sapphire (aluminium oxide), fluorine-calcium pair (FO–CaAl), charge -1, spin 1/2, about C1 symmetry, nucleus: F with 1 Al at 1.72 Å and 1 Ca at 2.09 Å, part of the defect, 2.66 Å from the atom with the most spin / r2SCAN on HSE06 geometries (remark: this charge is never the stable one; in a test radical the isotropic part was over 25% off the all-electron value) / isotropic part of the fluorine-19 hyperfine coupling 967 MHz / ¹⁹F axial hyperfine parameter (A∥ − a<sub>iso</sub>)/2 124 MHz